Simulation summary

Q: What does DFT-PBEsol give for Cd5HgS3TeSe2 in Cm (-2.4% biaxial strain in the (001) plane)?
A: The energy difference ΔE with respect to the unstrained lattice is 7.015 meV per atom and the mean biaxial stress (tension positive) is -1.619 GPa.

Task: estimate the PET-OMat-S (machine-learned potential) result for Cd$_{3}$S$_{2}$Te in Cm (+4.5% biaxial strain in the (001) plane).
Answer: energy difference ΔE with respect to the unstrained lattice 28.54 meV per atom and mean biaxial stress (tension positive) 3.270 GPa

Task: estimate the CHGNet 0.3.0 (machine-learned potential) result for CrMn$_{2}$ZnO$_{6}$ in R3 (-0.75% biaxial strain in the (0001) plane).
Answer: energy difference ΔE with respect to the unstrained lattice 0.706 meV per atom and mean biaxial stress (tension positive) -1.611 GPa

Q: What does CHGNet 0.3.0 (machine-learned potential) give for IrCr2SbO8 in Cmmm (uniaxial ε_[001] = +1.5%, ε⊥ = 0)?
A: The energy difference ΔE with respect to the unstrained lattice is 2.500 meV per atom and the tension-positive uniaxial stress is 4.851 GPa.

Task: estimate the PET-OMat-S (machine-learned potential) result for ScCaSb$_{2}$ in I4/mmm (+3.6% biaxial strain in the (001) plane, other dimensions held).
Answer: energy difference ΔE with respect to the unstrained lattice 19.60 meV per atom and mean biaxial stress (tension positive) 2.871 GPa

Task: estimate the MACE-MPA-0 (machine-learned potential) result for rhombohedral germanium(II) telluride (+1.5% shear strain between [1-100] and [11-20]).
Answer: energy difference ΔE with respect to the unstrained lattice 0.525 meV per atom and shear stress 0.393 GPa

Q: What does DFT-r2SCAN give for TiSb3P in Pm (+2% uniaxial strain along [010]) (remark: doubtful)?
A: The energy difference ΔE with respect to the unstrained lattice is 2.500 meV per atom.

Q: What does EAM (force field) give for Al$_{5}$NiCoTi$_{4}$ in Pm (-3% biaxial strain in the (010) plane) (remark: doubtful: it relaxed to a cell whose proportions differ from the given one's by over 8%)?
A: The energy difference ΔE with respect to the unstrained lattice is 11.66 meV per atom and the mean biaxial stress (tension positive) is -3.918 GPa.

Q: What does PET-MAD-S 1.6 (machine-learned potential) give for PbPdI$_{6}$ in R$\bar{3}$m (+1.5% biaxial strain in the (0001) plane)?
A: The energy difference ΔE with respect to the unstrained lattice is 1.055 meV per atom and the mean biaxial stress (tension positive) is 0.262 GPa.

Task: estimate the MACE-MPA-0 (machine-learned potential) result for WNb in Amm2 (-1.6% uniaxial strain along [001]).
Answer: energy difference ΔE with respect to the unstrained lattice 2.527 meV per atom and tension-positive uniaxial stress -2.932 GPa

Task: estimate the MEAM (force field) result for PdV$_{5}$ in P4/mmm (+0.8% biaxial strain in the (001) plane).
Answer: energy difference ΔE with respect to the unstrained lattice 1.393 meV per atom and mean biaxial stress (tension positive) 1.943 GPa

Q: What does DFT-PBEsol give for InScSi$_{2}$O$_{7}$ in Imma (-3% biaxial strain in the (001) plane)?
A: The energy difference ΔE with respect to the unstrained lattice is 30.47 meV per atom and the mean biaxial stress (tension positive) is -17.71 GPa.

Q: What does PET-OMat-S (machine-learned potential) give for Mn$_{2}$HfAs$_{2}$ in I4/mmm (+1% biaxial strain in the (110) plane, other dimensions held)?
A: The energy difference ΔE with respect to the unstrained lattice is 3.423 meV per atom and the mean biaxial stress (tension positive) is 3.466 GPa.

Task: estimate the DFT-r2SCAN result for In$_{3}$Pd$_{2}$ in P$\bar{3}$m1 (-1.2% biaxial strain in the (0001) plane) (remark: doubtful).
Answer: energy difference ΔE with respect to the unstrained lattice 3.614 meV per atom

Task: estimate the SG4 result for Ag$_{2}$LaO$_{4}$ in I4$_{1}$/a (-1.5% biaxial strain in the (001) plane).
Answer: energy difference ΔE with respect to the unstrained lattice 3.442 meV per atom and mean biaxial stress (tension positive) -2.523 GPa

Task: estimate the MACE-MPA-0 (machine-learned potential) result for Co$_{3}$RuNb$_{2}$ in R$\bar{3}$m (-1.5% biaxial strain in the (0001) plane).
Answer: energy difference ΔE with respect to the unstrained lattice 6.878 meV per atom and mean biaxial stress (tension positive) -5.537 GPa